First-principles data

DFT (LDA) run on rhombohedral intermetallic FeCo2Ni2 in No. 160 finished: net magnetization = 1.4 μB per atom
r2SCAN+rVV10 run on tetragonal Co2WSi2 (cobalt tungsten silicide) in No. 139, (1 0 0) face, 3.5 Å thick finished: net magnetization = 0.6 μB per atom